First-principles data

According to MS0, Mn2Hg5Ga in Pbam, No. 55 (remark: not the ground state; doubtful: it includes the strain energy of another functional's geometry) has a formation energy of 0.1 eV per atom.
According to vdW-DF3-opt1, Sc2BiS in R-3m, No. 166 has a formation energy of -1.4 eV per atom.
At the MACE-MPA-0 (machine-learned potential) level, HfCo2Ni2In3 in P-4m2 shows a formation energy of -0.1 eV per atom.
At the optPBE-vdW level, TiNiPt2AlGa in Pmm2, No. 25 (Pmm2 chemical order, 100% hetero-pairs) (remark: doubtful: it includes the strain energy of another functional's geometry) shows a formation energy of -0.6 eV per atom.
At the MACE-MPA-0 (machine-learned potential) level, UPt2Si2 in P4/nmm, No. 129 shows a formation energy of -0.8 eV per atom.
At the r2SCAN level, ZnIrH6 in R-3, No. 148 shows a formation energy of 0.3 eV per atom.
According to r2SCAN+D3(BJ), ordered Mo0.75W0.25Se2 in P-6m2, No. 187 has a formation energy of -0.7 eV per atom.
At the PET-OMat-S (machine-learned potential) level, CrNb2AlC3 in R3m, No. 160 shows a formation energy of -0.2 eV per atom.
According to RPA@r2SCAN, Ir2ZnGa in Fm-3m (remark: doubtful: it includes the strain energy of another functional's geometry) has a formation energy of -0.4 eV per atom.
At the r2SCAN level, Ag2VPO6 in C2/m, No. 12 shows a formation energy of -1.9 eV per atom.
According to PBEsol, Zr2MoC2 in P-6m2 has a formation energy of -0.5 eV per atom.
At the r2SCAN level, BaMgMnO4 in I4mm shows a formation energy of -2.4 eV per atom.